Computed values

- SrCu3O4 [P4/mmm], neutral Cu-on-Sr antisite, 32-atom cell: r²SCAN (remark: doubtful: the cells may be in different spin or electronic states, so their differences needn't come from the stated change) density of states within about 0.4 eV of the Fermi level 0.182 states/eV per atom, spin polarisation near the Fermi level 23.91 %, net spin moment of the cell 4.769 μB, largest spin moment on one atom 0.624 μB
- CaFeCoC2 [I-4m2]: HSE density of states within about 0.4 eV of the Fermi level 0.211 states/eV per atom, shear modulus (Hill average) 87.09 GPa, Young's modulus (Hill average) 218.2 GPa, elastic constant C11 424.2 GPa, elastic constant C12 92.90 GPa, elastic constant C13 46.03 GPa
- Ge3MoSiW [Amm2]: GGA-PBEsol density of states within about 0.4 eV of the Fermi level 0.225 states/eV per atom
- barium bismuth arsenide (BaBi2As) [C2/m]: PBEsol+D3 density of states within about 0.4 eV of the Fermi level 0.299 states/eV per atom
- niobium silicide (Nb5Si3) [P63/mcm], sodium on the niobium site (Na_Nb) (8-fold site), 1 in 20: r²SCAN+rVV10 density of states within about 0.4 eV of the Fermi level 0.641 states/eV per atom
- zirconium titanium tin sulfide (ZrTiSn2S8) [P2/m]: r²SCAN+D3(BJ) (remark: doubtful: the average over energy may be far from the value at the Fermi level itself, and can even change the other way) density of states within about 0.4 eV of the Fermi level 0.119 states/eV per atom
- intermetallic Ba8SrPt4 [P-1]: r²SCAN density of states within about 0.4 eV of the Fermi level 0.646 states/eV per atom
- L12 Ni3Si, chromium on the silicon site (Cr_Si), 1 in 8: AM05 density of states within about 0.4 eV of the Fermi level 0.751 states/eV per atom, spin polarisation near the Fermi level 15.44 %, net spin moment of the cell 1.499 μB, largest spin moment on one atom 1.390 μB
- Sr4Ir2CoPt [Pm]: TM density of states within about 0.4 eV of the Fermi level 0.736 states/eV per atom, spin polarisation near the Fermi level -28.06 %, largest spin moment on one atom 1.422 μB
- palladium gold tin antimonide (Pd2AuSnSb) [P3m1], neutral antimony-site vacancy (V_Sb), 30-atom cell: r²SCAN+SOC density of states within about 0.4 eV of the Fermi level 0.355 states/eV per atom
- PtBiSe [P213]: HSE12s density of states within about 0.4 eV of the Fermi level 0.361 states/eV per atom
- nickel indium nitride (Ni6In2N) [Fm-3m]: GGA-PBEsol (remark: doubtful: the average over energy may be far from the value at the Fermi level itself, and can even change the other way) density of states within about 0.4 eV of the Fermi level 0.620 states/eV per atom